Calculated properties

According to EAM (force field), L12 TaCo3 has a bulk elastic modulus of 225 GPa. According to PBEsol, AlVC2 [R3m] has an a-axis lattice constant of 3.255 Å, a unit-cell parameter c of 15.33 Å, a mass density of 3.611 g/cm3 and a mean distance to the closest neighbouring atom of 1.893 Å. At the r²SCAN level, ordered In0.5Al0.5P0.5As0.5 [R3m] (biaxially strained by +3% in the (0001) plane) shows a lowest q = 0 optical phonon frequency ν_opt (minus sign if imaginary) of 76.54 cm-1. At the PBEsol level, Co3Pd2Ge2Si3 [Cmmm] shows an atomic volume of 13.2 Å³ per atom. According to HSE06@PBE, Ba2CaHf3O9 [Amm2] (+2.4% uniaxial strain along [100]) has a calculated electronic band gap of 5.33 eV. According to PBEsol, LN (LiNbO3) [C2/m] (remark: doubtful: it includes the strain energy of another functional's geometry) has a formation energy from the elements of -2.60 eV atom⁻¹. When LiNbO3 (R3c) is measured, the formation enthalpy is -1338 kJ/mol, or -2.774 eV/atom. At the mBJ level, ordered Ge1.5Si1.5N4 [P-6] shows a calculated electronic band gap of 4.15 eV. According to PET-OMat-S+D3(BJ) (machine-learned potential), ordered Mg0.5Zn0.5O [P4/mmm] (biaxially strained by +1.5% in the (001) plane) has an E_strained − E_unstrained of 3.606 meV atom⁻¹ and an average in-plane stress (tensile positive) of 3.813 GPa.